Calculated properties

1. Ti4VCo5 (space group P4/mmm): r2SCAN V–Co nearest-neighbor distance 2.54 Å, Ti–Co nearest-neighbor distance 2.56 Å
2. potassium barium americium oxide (K₃Ba₂AmO₆) (space group C2/m, No. 12): r2SCAN me* 5.90 m0
3. K₂CmF₆ (space group Immm, No. 71): r2SCAN m*_DOS (electrons) 6.2 m0, conduction band effective density of states Nc at 300 K 3.9e+20 per cm³, energy of the opposite-spin conduction band minimum above the CBM 2.90 eV, hole effective mass 9.2 m0, DOS effective mass m*_DOS (holes) 7.0 m0, effective DOS Nv (T = 300 K) 4.6e+20 per cm³
4. scandium rhodium silver boride (Sc₂Rh₅AgB₂) (space group P4/mbm, No. 127): r2SCAN g(EF) 0.48 per eV per atom
5. TlCs₂TeSe (space group P2₁/m, No. 11): r2SCAN+rVV10 volume-specific absorption cross-section σ_abs/V of a small sphere in H₂O (400–700 nm) 8.4 μm²/μm³, volume-specific absorption cross-section σ_abs/V of a small sphere in H₂O (700–1350 nm) 12 μm²/μm³
6. barium palladium oxide (Ba₄Pd₂O) (space group I4/mmm, No. 139): r2SCAN elastic modulus c11 64.3 GPa, elastic modulus c12 22.6 GPa, elastic modulus c13 24.4 GPa, elastic modulus c33 50.4 GPa, elastic modulus c44 11.7 GPa, elastic modulus c66 13.7 GPa
7. NiAu₂Bi₄ intermetallic (space group R-3m, No. 166): r2SCAN+rVV10 ωp 5.99 eV, root-mean-square Fermi velocity 8.36 ×10⁵ m/s, resistivity–mean free path product (ρλ) 11.8 ×10⁻¹⁶ Ω m², min. plasma freq. 5.96 eV, maximum plasma frequency 6.01 eV, product of resistivity and electron mean free path along the most favourable axis 11.5 ×10⁻¹⁶ Ω m²
8. PdAu₅Ga₄ intermetallic (space group C2/m, No. 12): r2SCAN average QTAIM atomic volume of Pd 18.9 Å³, average QTAIM atomic volume of Au 21.3 Å³, average QTAIM atomic volume of Ga 13.9 Å³
9. sodium nickel gallium oxide (Na₃NiGa₂O₆) (space group C2/m, No. 12): HSE06 calculated energy gap 2.33 eV
10. scandium zirconium iridium telluride (Sc₃Zr₃IrTe₂) (space group P-62m, No. 189): r2SCAN (remark: metallic, and in good metals electrons carry most of the heat) electronic contribution to the thermal conductivity (WF law, PBEsol with SOC, 300 K) 8.1 W/(m·K), K/G 1.96, vl 4.79 km s⁻¹, transverse elastic wave velocity vt 2.64 km s⁻¹, Debye sound velocity vD 2.94 km s⁻¹, θD 312 K, κL,min 0.71 W/(m·K)
11. Mg2In8Bi (space group P4/mmm): r2SCAN ωp 6.62 eV, root-mean-square Fermi velocity 10.7 ×10⁵ m/s, resistivity–mean free path product (ρλ) 12.6 ×10⁻¹⁶ Ω m², min. plasma freq. 6.59 eV, maximum plasma frequency 6.67 eV, product of resistivity and electron mean free path along the most favourable axis 12.0 ×10⁻¹⁶ Ω m²
12. cobalt telluride (CoTe₂) (space group Pa-3, No. 205): r2SCAN number of electrons in occupied 3d states per Co atom 7.9, band center ε_3d − EF of occupied Co states -1.92 eV, number of electrons in occupied 5s states per Te atom 1.9, band center ε_5s − EF of occupied Te states -12.04 eV, number of electrons in occupied 5p states per Te atom 4.2, band center ε_5p − EF of occupied Te states -3.92 eV